Mo2TaSe6 (space group C2/m) by r2SCAN+rVV10 → nearest-neighbour bond length d(Mo–Se) 2.48 angstrom, nearest-neighbour bond length d(Ta–Se) 2.56 angstrom
MoCoKCl6 (space group C2) by r2SCAN+U+rVV10 → principal EFG component V_zz at the K site -1.26 ×10²¹ V/m², K quadrupolar asymmetry parameter η_Q 0.01, size of the K NMR quadrupolar coupling C_Q 1.84 MHz, max. NQR freq. (K) 0.922 MHz, principal EFG component V_zz at the Co site 8.30 ×10²¹ V/m², Co quadrupolar asymmetry parameter η_Q 0.07
Ni15Mg2Y2 (space group R-3m) by DFT-r2SCAN → yttrium 4d density of states at the Fermi energy per eV per yttrium atom 0.33, nickel 3d density of states at the Fermi energy per eV per nickel atom 0.86
HfFeCoSn (space group F-43m) by DFT-r2SCAN → magnitude of the spin contribution to the iron magnetic moment in the presence of SOC 1.74 μ_B, magnitude of the spin contribution to the cobalt magnetic moment in the presence of SOC 1.29 μ_B
La2RhPdGe4 (space group Amm2) by DFT-r2SCAN → C44 52.0 GPa, C55 48.2 GPa, C66 33.2 GPa
Zn2Ga2Sn (space group I4/mmm) by DFT-r2SCAN → interband ε_2 at 0.5 eV 52, interband ε_2 at 0.75 eV 44, interband ε_2 at 1 eV 47, interband ε_2 at 1.25 eV 77, interband ε_2 at 1.5 eV 68, interband ε_2 at 2 eV 37
UHgCs2Cl6 (space group P2_1/m) by r2SCAN+rVV10 → magnitude of the spin contribution to the uranium magnetic moment in the presence of SOC 1.75 μ_B, net spin magnetic moment including spin–orbit interaction 1.89 μB per formula unit
SnGa4Mg2 (space group P-1) by DFT-r2SCAN → average volume of magnesium atoms by Bader partitioning 7.4 Å3, average volume of gallium atoms by Bader partitioning 24.1 Å3, average volume of tin atoms by Bader partitioning 32.5 Å3
Cu2Hf3 (space group I4/mmm) by DFT-r2SCAN → C11 186 GPa, C12 84.9 GPa, C13 103 GPa, C33 174 GPa, C44 74.5 GPa, C66 64.1 GPa
InBiS2 (space group P2_1/m) by r2SCAN+rVV10 → formation energy -0.56 eV per atom
rutile-type CaBr2 (space group P42/mnm) by r2SCAN+rVV10 → convex hull distance ΔE_hull 12 meV per atom, cohesive energy E_c 4.01 eV per atom, density 3.35 g cm⁻³ [experimental value: CaBr2 (Pnnm): cohesive energy = 3.76 eV per atom (heats of formation); CaBr2 (orthorhombic, Pnnm): density = 3.353 g/cm³ (298 K)]
C5H7I3N2 (space group P-1) by r2SCAN+rVV10 → conduction-band effective mass 1.10 m_0
TaLiO2F2 (space group P2_1/c) by DFT-HSE06 → computed smallest direct gap 5.88 eV, computed SOC-corrected band gap 5.76 eV, computed min. direct gap (incl. SOC) 5.84 eV
La2CoAlO6 (space group R-3) by r2SCAN + spin-orbit coupling → spin splitting of the valence band 0.00 meV, VB spin-splitting coefficient α 0.00 eV Å, spin-orbit-induced spin splitting in the conduction band 0.00 meV, spin-splitting coefficient α_CB 0.00 eV Å
La8NSe4S3 (space group R-3m) by r2SCAN+rVV10 → selenium 4p occupation number per atom 4.5, occupied Se 4p band centre relative to E_F -4.11 eV, sulfur 3p occupation number per atom 4.4, occupied S 3p band centre relative to E_F -4.69 eV
Ba2Pd6GaP (space group R-3m) by DFT-r2SCAN → R at λ = 450 nm 51 %, R at λ = 550 nm 48 %, R at λ = 633 nm 48 %, R at λ = 650 nm 48 %